First-principles data

formula & symmetry & case & method & remark & effective activation energy at 300 °C of diffusion by the Ru antisite-vacancy pair, formation plus migration (along a) [eV] & effective activation energy at 300 °C of diffusion by the Si antisite-vacancy pair, formation plus migration (along a) [eV] & effective activation energy at 300 °C of diffusion by the divacancy, formation plus migration (along a) [eV] & effective activation energy at 300 °C of diffusion by the Ru interstitial, formation plus migration (along a) [eV] & effective activation energy at 300 °C of diffusion by the Si interstitial, formation plus migration (along a) [eV] \\
\hline
ruthenium silicide (Ru$_2$Si) & Pnma & 0.2 at% Ru above stoichiometry & r2SCAN + dilute-defect thermodynamics & this method missed its lab check on diffusion in compounds; a lower path may exist & 5.15 & 5.16 & 5.25 & 4.42 & 4.70 \\